Computed values

Formula	Symmetry	System	Theory	Remark	Result
Li2GaAlSe4	#121	-	r²SCAN+D4+SOC	-	hole mass (harmonic mean over directions) 0.559 m_e
Cu2BeSiS3Se	Cm	-	DFT (r2SCAN)	-	hole mass (harmonic mean over directions) 0.591 m_e
SrBaNI	#187	-	TASK	doubtful	hole mass (harmonic mean over directions) 3.624 m_e
CdAl2O4	#111	-	DFT (PBEsol)	doubtful	hole mass (harmonic mean over directions) 4.527 m_e
Sr4BiTe2Br	#139	-	r²SCAN+D4	-	hole mass (harmonic mean over directions) 0.446 m_e
NaLiZnSe2	#156	-	TASK	-	hole mass (harmonic mean over directions) 0.738 m_e
La2In2O2Se3S	#26	-	DFT (r2SCAN)	-	hole mass (harmonic mean over directions) 1.342 m_e
Sc3InO4Cl2Br2	#42	-	r²SCAN+D3(BJ)	doubtful	hole mass (harmonic mean over directions) 1.767 m_e
LuGaO3	#155	-	r²SCAN+D3(BJ)-ATM	-	hole mass (harmonic mean over directions) 2.059 m_e
Sr2CaMg6Sb6	P-31m	-	vdW-DF2	-	hole mass (harmonic mean over directions) 0.228 m_e; energy of mixing from CaMg2Sb2 and SrMg2Sb2 in the P-3m1 structure 3.398 meV/atom
SrPbSO6	#149	-	DFT (PBEsol)	-	hole mass (harmonic mean over directions) 4.329 m_e; shear modulus (Hill average) 41.28 GPa; Young's modulus (Hill average) 108.7 GPa; elastic constant C11 211.6 GPa; elastic constant C12 122.8 GPa
NaSrBi	#216	-	DFT (r2SCAN)	doubtful	hole mass (harmonic mean over directions) 2.806 m_e
Ga7N3As4	#146	-	optB88-vdW	-	hole mass (harmonic mean over directions) 0.781 m_e
MgCdZnO3	#156	-	mBJ	-	hole mass (harmonic mean over directions) 1.357 m_e
SrHgF4	P4/mmm	1 + 1 superlattice	HLE17	doubtful	hole mass (harmonic mean over directions) 2.530 m_e
LuCuOS	Cmme	-	WC	-	hole mass (harmonic mean over directions) 0.430 m_e
Rb2Li2CaZnSe4	#21	-	r²SCAN+D3(BJ)-ATM	-	hole mass (harmonic mean over directions) 0.967 m_e
K2CdGeSe4	#82	-	DFT (r2SCAN)	-	hole mass (harmonic mean over directions) 0.737 m_e
Na2RuO2Cl4	I4/mmm	-	DFT (r2SCAN)	doubtful	hole mass (harmonic mean over directions) 2.255 m_e
Sr3Zn3BiAs2H3	R3	-	LDA+U	-	hole mass (harmonic mean over directions) 0.399 m_e; energy of mixing from SrZnBiH and SrZnAsH in the P3m1 structure 11.26 meV/atom
CdPO2Cl	#11	-	OFR2	-	hole mass (harmonic mean over directions) 1.297 m_e
ScCuSe2	P-421m	-	optB88-vdW	-	hole mass (harmonic mean over directions) 0.430 m_e
InAl3As2Sb2	#160	-	DFT (PBEsol)	-	hole mass (harmonic mean over directions) 0.139 m_e; shear modulus (Hill average) 30.09 GPa; Young's modulus (Hill average) 76.86 GPa; elastic constant C11 102.9 GPa; elastic constant C12 37.01 GPa
CaMg2WO6	#146	-	hybrid DFT (HSE06)	-	hole mass (harmonic mean over directions) 2.794 m_e